| compound | space group | case | functional | mh* (harmonic average over directions) [m₀] |
|---|---|---|---|---|
| C₁₀H₁₁NTe | P-1 | at 2 GPa | r2SCAN+D3(BJ) | 2.141 |
| zinc-blende MgSe | - | +3.38% shear deformation between [001] and [110] | WC | 0.506 |